First-principles data

When MoO2Br2 + H2 → Mo(OH)2Br2 (addition, gas phase) is calculated with ωB97M-V//ωB97X-D3(BJ) (remark: not checked against measurements), the H(TS) − H(separated reactants) at 298 K on the singlet (S = 0) surface is 213.5 kJ mol⁻¹.
When the gas-phase reaction AlH2Cl → AlCl + H2 is calculated with PBE0-D3(BJ) (remark: the same calculation in ωB97M-V missed its lab check on main-group barriers), the enthalpy of activation at 298 K for a single step is 301.6 kJ mol⁻¹ and the activation entropy at 298 K and 1 bar (one step) is 12 J/(mol K).
We ran ωB97M-V//PBE0-D3(BJ) on the gas-phase reaction BH2I → BI + H2 (remark: this method missed its lab check on main-group barriers) and found that its enthalpy of activation at 298 K for a single step is 360.6 kJ mol⁻¹.
We ran ωB97M-V//ωB97X-D3(BJ) on the gas-phase silylation NbI5 + SiH4 → Nb(SiH3)I4 + HI (remark: not checked against measurements) and found that its H(TS) − H(separated reactants) at 298 K on the singlet (S = 0) surface is 84.1 kJ mol⁻¹.